DFT results

Si–O bond cleavage by aqueous F⁻ in the low-k organosilicate cluster model Si(CH3)(OH)2-OSiH3 (2 extra explicit H2O, [etchant] = 1 M, associative pathway) was studied in r2SCAN-D4/SMD//B3LYP-D4 (remark: this method missed its lab check), where its Gibbs free energy of activation ΔG‡ at 25 °C for the greatest climb from the reactants or any previously reached minimum equals 45.4 kJ/mol and its log10 of the per-bond transition state theory rate in s⁻¹ at 25 °C in 1 M etchant equals 4.8.
acidic Si–O hydrolysis (cluster: SiF3-OSi(OH)3, model for: SiO2, etchant: aq. H3O⁺) (+1 explicit H₂O, etchant 1 mol/L, alternative associative pathway (not the lowest-barrier one found)) was studied in ωB97M-V/C-PCM//B3LYP-D4 (remark: this method missed its lab check; with so few waters the barrier may be far off), where its Gibbs free energy of activation ΔG‡ at 25 °C for the greatest climb from the reactants or any previously reached minimum equals 100.8 kJ/mol.